Calculated properties

Q: What does transition-state theory with Eckart tunneling on CCSD(T)//ωB97X-D3(BJ) give for the gas-phase formation of RhH(CO)2 and GeH3CH2CHCH2 from Rh(CH2CHCH2)(CO)2 and GeH4 via ligand exchange (remark: not checked against measurements; its basis overbinds saddles with such heavy atoms, so the barrier is probably too low)?
A: The log10 of the rate constant in cm³ molecule⁻¹ s⁻¹ (100 °C, high-pressure limit) is -24.9, the log10 of the rate constant in cm³ molecule⁻¹ s⁻¹ (200 °C, high-pressure limit) is -21.2, the log10 of the rate constant in cm³ molecule⁻¹ s⁻¹ (300 °C, high-pressure limit) is -19.6 and the log10 of the rate constant in cm³ molecule⁻¹ s⁻¹ (400 °C, high-pressure limit) is -18.7.